First-principles data

We ran HSE06 on r2SCAN geometries on an O atom (bonded to 1 In and 2 Ga; 3.84 Å from the defect) at an O vacancy (charge 0; the missing O was bonded to 2 In and 1 Ga; nearest metals Ga at 1.6 Å, In at 1.7 Å, In at 2.5 Å, In at 3.5 Å and In at 3.5 Å) in a-InGaZnO4 cooled at a rate of 270 × 10¹² K/s (remark: such values missed their lab check; a learned potential made the glass) and found that its quadrupole coupling C_Q of ¹⁷O is 4.71 MHz.